Simulation summary

When AuAs (Cmcm) is calculated with PET-OMAD-S (machine-learned potential), the lowest optical phonon at the zone centre (negative if imaginary) is 62.57 cm⁻¹. We ran DFT (r2SCAN) on Cs2Na2MgZnO4 (C2) (remark: doubtful) and found that its hole mass (harmonic mean over directions) is 2.121 m_e. When ordered CsRbAuAs0.5P0.5 (Pm) is calculated with DFT-PBEsol, the longitudinal speed of sound in a polycrystal is 2.183 km/s, the transverse speed of sound in a polycrystal is 1.070 km/s and the elastic Debye temperature is 111.8 K. When Lu2PbBr2 (R-3m) is calculated with r2SCAN+D3(BJ) (remark: doubtful: the gap is so narrow that the bands may be crossed or inverted), the theoretical band gap is 0.1 eV.